DFT results

Q: What does r²SCAN+rVV10 with HSE06 band edges give for Cl on the O site (Cl_O) in orthorhombic vanadium pentoxide in Pmmn (4e site (0.25, 0.1, 0.49)) (remark: further charges may be stable)?
A: The transition level above valence band (+1/0) is 2.72 eV and the transition level below conduction band (+1/0) is 0.54 eV.

Q: What does DD-RSH-CAM give for interstitial H in Mg3(BO3)2 in Pnnm?
A: The transition level above valence band (+1/-1) is 6.34 eV and the transition level below conduction band (+1/-1) is 3.36 eV.

Q: What does r²SCAN with HSE06 band edges give for H in an interstitial position (Hᵢ) in ordered CuGaSe₀.₅S₁.₅ in C2 (remark: further charges may be stable)?
A: The transition level above valence band (+1/-1) is 1.16 eV and the transition level below conduction band (+1/-1) is 0.77 eV.

Q: What does HSE06 give for H in an interstitial position (Hᵢ) in La₃AgSiSe₇ in P6₃?
A: The transition level above valence band (+1/-1) is 1.20 eV and the transition level below conduction band (+1/-1) is 1.15 eV.